Task: estimate the SevenNet-0 (machine-learned potential) result for a neutral Se_Pd center (next to 6 Se) in rhombohedral palladium selenide Pd3Se4 (R-3m) (28-atom supercell, Pd-rich conditions) (remark: doubtful: it includes the strain energy of another functional's geometry).
Answer: defect formation energy 2.56 eV

Q: What does PET-OMat-S (machine-learned potential) give for a neutral Vac_Pd center (10-fold site) in monoclinic intermetallic BaPt4Pd8 (C2/m) (pure-element reservoirs, 26-atom supercell)?
A: The defect formation energy is 0.99 eV.

Task: estimate the r²SCAN result for TiMnGaC (P63mc).
Answer: density of states within about 0.4 eV of the Fermi level 0.567 states/eV per atom and spin polarisation near the Fermi level 16.97 %

Q: What does r²SCAN give for the (110) surface of Ru4AuAl5 (P4/mmm) (4.3 Å film)?
A: The mean distance to the nearest neighbour is 2.526 Å, the distance between the film's outermost nuclei is 2.652 Å and the shortest distance between two atoms is 2.505 Å.